{"formula": "BaYTe2F", "sg": "P4/mmm, #123", "xc": "r²SCAN+rVV10", "energy of formation [eV per atom]": -2.56}
{"formula": "Ag3Bi3InSe8", "sg": "R-3m, #166", "xc": "r²SCAN+rVV10", "band centre from the Fermi level (filled shells, In 5s) [eV]": -5.89, "electrons per atom (filled shells, In 5p)": 1.7, "electrons per atom (filled shells, Se 4p)": 4.6, "band centre from the Fermi level (filled shells, Se 4p) [eV]": -2.68}